Calculations on hydrogen at an interstitial site near the junction of monoclinic-phase HfO₂(001) and amorphous SiO₂ (d = 1.5 Å from interface 1 into a-SiO₂, bonding: 1 O (q = +1), 1 Hf + 1 Si (q = -1)) with TASK (remark: one site in one model; a metastable level in HSE06; the H stays a proton, with its electrons on the stack's own atoms; the same calculation in HSE06 missed its lab check) yield a transition level above valence band of monoclinic HfO2 (+1/0) of 4.93 eV and a transition level above valence band of monoclinic HfO2 (0/-1) of 2.23 eV.